tin solute at the Σ5 (310)[001] coincidence-site-lattice symmetric tilt boundary in bcc molybdenum (one solute atom per 0.78 nm²) was studied in DFT (r2SCAN) (remark: only its sign was checked against measurements), where its Rice-Wang change in the work of separation per solute atom (negative if embrittling) (solute at its most stable site on either fracture surface) equals -2.23 eV and its change in the work of separation per area (solute at its most stable site on either fracture surface) equals -0.46 J/m².